Computed values

At the DFT-LDA level, MgZn<sub>2</sub>O<sub>3</sub> (P3m1, No. 156) shows an atomic volume of 11.5 Å³ per atom.
At the r2SCAN+D3(BJ) level, NbW<sub>3</sub>Se<sub>6</sub>Te<sub>2</sub> (P-6m2, No. 187) (+1.6% uniaxial strain parallel to [1-100]) shows an a-axis length of 3.388 Å, a cell parameter along the c axis of 26.93 Å, a crystallographic density D<sub>x</sub> of 8.618 g/cm3, a mean distance to the closest neighbouring atom of 2.596 Å, a d<sub>min</sub>(Se–first shell) of 2.539 Å and a first-shell Se bond distance (max.) of 2.556 Å.
At the rev-vdW-DF2 level, SnFBr (C2/m, No. 12) shows an electron band mass of 0.53 m_0.
According to r2SCAN meta-GGA, In<sub>3</sub>B<sub>2</sub>P<sub>5</sub> (R-3m, No. 166) has an enthalpy of formation of 0.31 eV per atom.